* polar orthorhombic (Pca21) HfO2 with N on 3.12% of the anion sites and compensating vacancies on 1.56% of the O sites, (001) orientation, -2% equibiaxial strain, Hf32O61N2 simulation cell, homogeneous switching through the tetragonal (T) phase: LDA (remark: not checked against measurements) polarization switching barrier 62.0 meV per formula unit, ΔE(reversed − initial), same dopant site occupancy 16.6 meV per formula unit, switched charge density along c divided by two (P_s) 57.6 μC cm⁻²
* Zn/Sn co-substituted wurtzite AlN with cation-site fractions of 25% Zn and 25% Sn, cell relaxed to zero stress, single Al24Zn12Sn12N48 SQS, lowest-energy polarization inversion path found with no imposed uniformity, 48 f.u.: HSE06 on r2SCAN+rVV10 geometries (remark: not checked against measurements) polarization switching barrier 84.7 meV per formula unit
* wurtzite-structure ZnO with 25% of its cation sites occupied by Cd, (0001) film, -1% biaxial strain, Zn36Cd12O48 SQS cell, homogeneous polarization switching via the h-BN-like structure: HSE06 on r2SCAN+rVV10 geometries (remark: not checked against measurements) polarization switching barrier 346.2 meV per formula unit
* Ga/La co-substituted wurtzite AlN with cation-site fractions of 12.5% Ga and 12.5% La, cell relaxed to zero stress, single Al36Ga6La6N48 SQS, lowest-energy polarization inversion path found with no imposed uniformity, 48 f.u.: LDA (remark: not checked against measurements) polarization switching barrier 52.2 meV per formula unit
* La,Nb-codoped polar orthorhombic HfO2 (Pca2₁) with 6.25% La and 6.25% Nb on the cation sites, (001)-oriented film at -2% epitaxial strain, biaxial, one Hf28La2Nb2O64 special quasirandom structure, uniform switching through the Pbcm phase, oxygen ions passing through the cation planes: LDA (remark: not checked against measurements) polarization switching barrier 132.2 meV per formula unit, ΔE(reversed − initial), same dopant site occupancy 1.3 meV per formula unit, switched charge density along c divided by two (P_s) 68.4 μC cm⁻²
* Hf0.5Zr0.5O2:(Al,H) in the polar Pca2₁ phase, 6.25% cation-site Al and 3.12% anion-site H, cell relaxed to zero stress, single Hf15Zr15Al2O62H2 SQS, lowest-energy polarization inversion path found with no imposed uniformity, 32 f.u.: PBEsol (remark: not checked against measurements) polarization switching barrier 40.1 meV per formula unit
* Zn/Ti co-substituted wurtzite AlN with cation-site fractions of 8.33% Zn and 8.33% Ti, (0001) film, +1% biaxial strain, Al40Zn4Ti4N48 SQS cell, homogeneous polarization switching via the h-BN-like structure: r2SCAN+rVV10 (remark: not checked against measurements) polarization switching barrier 286.1 meV per formula unit, ΔE(reversed − initial), same dopant site occupancy 3.5 meV per formula unit, switched charge density along c divided by two (P_s) 125.5 μC cm⁻²
* Sr/Ge co-substituted wurtzite AlN with cation-site fractions of 12.5% Sr and 12.5% Ge, zero external stress, single Al36Sr6Ge6N48 SQS cell, concerted ferroelectric switching via layered hexagonal geometry: r2SCAN (remark: not checked against measurements) polarization switching barrier 351.4 meV per formula unit, ΔE(reversed − initial), same dopant site occupancy -11.7 meV per formula unit, switched charge density along c divided by two (P_s) 126.7 μC cm⁻²